formula; method; remark; energy of formation from Mo(s), CH4(g), HCl(g), H2O(g) and H2(g) [eV]
MoO(CH3)Cl on the (110) surface of molybdenum; RPBE//rev-vdW-DF2; "the same calculation in rev-vdW-DF2 missed its lab check; some starts fell apart, so it may be short-lived"; -0.76